Simulation summary

| formula | symmetry | theory | Re εr at 633 nm wavelength | ε2 at 633 nm |
|---|---|---|---|---|
| Ir₅RuW₂ | Amm2, No. 38 | DFT-r2SCAN | 16 | 33 |
| SnNiTe | Pca2₁, No. 29 | DFT-r2SCAN | 4.6 | 34 |
| Ga₃RhY₃ | C2/m, No. 12 | DFT-r2SCAN | -0.69 | 16 |
| VCo2Ir | P4/mmm | DFT-r2SCAN | 0.85 | 50 |
| Co₂HfY | P4/mmm, No. 123 | DFT-r2SCAN | 8.1 | 17 |
| In₃Ag₈Sr | R3m, No. 160 | DFT-r2SCAN | -18 | 18 |
| CaAg6Au6 | Immm | DFT-r2SCAN | -14 | 6.9 |
| ordered Hf₀.₅Ti₀.₅Ga | P4/mmm, No. 123 | DFT-r2SCAN | 2.0 | 17 |
| Al₃Ag₂Ba₂ | C2/m, No. 12 | DFT-r2SCAN | -4.6 | 10 |
| Ni₅HfSb | P4/mmm, No. 123 | DFT-r2SCAN | -8.9 | 40 |
| AuSc₂ | P-62m, No. 189 | DFT-r2SCAN | -3.2 | 12 |
| Mg2Pd3Au4 | C2/m | DFT-r2SCAN | -7.3 | 12 |
| Li3Sc2HfS6 | C2/m | DFT-r2SCAN | 5.4 | 0.18 |
| Zn₂PtSrGe | Imm2, No. 44 | DFT-r2SCAN | -6.3 | 11 |
| Pd₆Ba₃Sb₂As | P-3m1, No. 164 | r2SCAN+rVV10 | 2.0 | 13 |
| Al₃Ga₄AgLa₂ | P-4m2, No. 115 | DFT-r2SCAN | -1.2 | 31 |
| Zr6PdC4 | Cmcm | DFT-r2SCAN | 2.4 | 13 |
| Cu₂NdGe₂ | I4/mmm, No. 139 | DFT-r2SCAN | -0.75 | 17 |
| Al₅Cu₂Hf | I4/mmm, No. 139 | DFT-r2SCAN | 4.1 | 28 |
| Na5Sr3 | P4/mmm | DFT-r2SCAN | -8.6 | 2.1 |
| Pa2ScB6C3 | P6/mmm | DFT-r2SCAN | 4.2 | 17 |
| InZr₂Y | Cmcm, No. 63 | DFT-r2SCAN | -2.6 | 13 |
| ReEuBa₂O₆ | Fm-3m, No. 225 | DFT-r2SCAN | 3.0 | 0.04 |
| Sn₂AgPdBa | P4/nmm, No. 129 | DFT-r2SCAN | -8.5 | 11 |